Calculated properties

We ran DFT (r2SCAN) on tetragonal ordered Mg<sub>0.2</sub>Hg<sub>0.4</sub>Zn<sub>0.4</sub>Se (#119) and found that its m<sub>e</sub>* is 0.09 m_0.
We ran DFT (r2SCAN) on rhombohedral Al<sub>7</sub>As<sub>4</sub>Sb<sub>3</sub> (#160) (remark: doubtful) and found that its m<sub>e</sub>* is 0.15 m_0.
We ran hybrid DFT (HSE06) on orthorhombic AgScSrS<sub>3</sub> (#63) and found that its m<sub>e</sub>* is 0.73 m_0.
When monoclinic BiSbSe<sub>3</sub> (#10) is calculated with r2SCAN+D3(BJ), the m<sub>e</sub>* is 0.14 m_0.
When trigonal Bi<sub>4</sub>SnS<sub>7</sub> (#164) is calculated with r2SCAN+rVV10, the m<sub>e</sub>* is 0.25 m_0.
We ran hybrid DFT (HSE06) on tetragonal Ga<sub>3</sub>CuP<sub>2</sub>S<sub>2</sub> (#115) and found that its m<sub>e</sub>* is 0.18 m_0.
When orthorhombic ZnCaO<sub>2</sub> (#63) is calculated with TASK, the m<sub>e</sub>* is 0.43 m_0.
When monoclinic ordered Ga<sub>0.25</sub>Al<sub>0.75</sub>P<sub>0.25</sub>Sb<sub>0.75</sub> (#8) is calculated with PBEsol+D3(BJ), the m<sub>e</sub>* is 0.08 m_0.
We ran DFT (LDA) on tetragonal GaAg<sub>2</sub>ScS<sub>4</sub> (#82) and found that its m<sub>e</sub>* is 0.86 m_0.
When hexagonal CrGe<sub>2</sub> (#180) is calculated with r2SCAN+rVV10 (remark: doubtful), the m<sub>e</sub>* is 2.24 m_0.
When monoclinic AgKCsSb (#11) is calculated with DFT (r2SCAN), the m<sub>e</sub>* is 0.38 m_0.
When tetragonal ordered AgIn<sub>0.5</sub>Ga<sub>0.5</sub>Se<sub>2</sub> (#121) is calculated with TASK, the m<sub>e</sub>* is 0.12 m_0.
When rhombohedral MgBaTe<sub>2</sub> (#160) is calculated with hybrid DFT (HSE06) (remark: doubtful), the m<sub>e</sub>* is 0.68 m_0.
We ran DFT (LDA) on orthorhombic Bi<sub>2</sub>MgSr<sub>2</sub> (#36) and found that its m<sub>e</sub>* is 0.05 m_0.
We ran DFT (LDA) on trigonal MgKSbCl<sub>6</sub> (#149) and found that its m<sub>e</sub>* is 1.46 m_0.
When triclinic GaPOTeSe<sub>2</sub> (#1) is calculated with DFT (PBEsol), the m<sub>e</sub>* is 0.63 m_0.
When monoclinic CdPSeTe<sub>2</sub> (#12) is calculated with TASK, the m<sub>e</sub>* is 0.45 m_0.
When trigonal BaLi<sub>2</sub>Te<sub>2</sub> (#164) is calculated with DFT (r2SCAN) (remark: doubtful), the m<sub>e</sub>* is 0.60 m_0.
When monoclinic Sb<sub>2</sub>S<sub>2</sub>Te (#12) is calculated with HSE06+D3(BJ), the m<sub>e</sub>* is 0.17 m_0.
We ran DFT (LDA) on tetragonal WLiRbO<sub>4</sub> (#82) and found that its m<sub>e</sub>* is 0.70 m_0.
We ran r2SCAN+D4 on Te2SeSO8 (Cm) and found that its m<sub>e</sub>* is 0.56 m_0.
We ran rVV10 on orthorhombic Mg<sub>2</sub>GeZnO<sub>4</sub> (#25) and found that its m<sub>e</sub>* is 0.39 m_0.
We ran mBEEF on trigonal InYSe<sub>3</sub> (#156) and found that its m<sub>e</sub>* is 0.20 m_0.
When trigonal RbGeSbBr<sub>6</sub> (#149) is calculated with DFT (r2SCAN), the m<sub>e</sub>* is 0.68 m_0.
When triclinic ordered InPSTe<sub>0.5</sub>Se<sub>2.5</sub> (#1) is calculated with DFT (PBEsol), the m<sub>e</sub>* is 0.86 m_0.
When tetragonal Sr<sub>2</sub>NaSbO (#123) is calculated with hybrid DFT (HSE06), the m<sub>e</sub>* is 0.19 m_0.
We ran hybrid DFT (HSE06) on tetragonal BiSO (#139) and found that its m<sub>e</sub>* is 0.34 m_0.
We ran AM05 on monoclinic NbAlO<sub>4</sub> (#14) (remark: doubtful) and found that its m<sub>e</sub>* is 0.73 m_0.
When Cd3Zn2STe4 (Imm2) is calculated with DFT (r2SCAN), the m<sub>e</sub>* is 0.11 m_0.
We ran DFT (PBEsol) on BaSr2Zn3O6 (C2) and found that its m<sub>e</sub>* is 0.36 m_0.
When rhombohedral CaGeF<sub>6</sub> (#148) is calculated with hybrid DFT (HSE06), the m<sub>e</sub>* is 0.64 m_0.
When trigonal Sn<sub>2</sub>Hf<sub>3</sub>S<sub>5</sub>Se<sub>5</sub> (#156) is calculated with SOGGA (remark: doubtful: the gap is so narrow that the bands may be inverted), the m<sub>e</sub>* is 0.40 m_0.